DFT results

crystal	system	theory	remark	defect level (+1/0) above EV of 4H-SiC [eV]	defect level (0/-1) above EV of 4H-SiC [eV]
C interstitial near the nitrided SiO2/4H-SiC interface on the polar faces	5.6 Å into the amorphous SiO2 from interface 1, the Si face, (0001), of 4H-SiC against nitrided SiO2, bonded to 1 O + 1 Si at charge +2, bonded to 1 O + 2 Si at charge -1	TASK	one site in one model; one charge is only metastable; includes a wider rearrangement of the stack; the same calculation in HSE06 missed its lab check	-0.36	3.53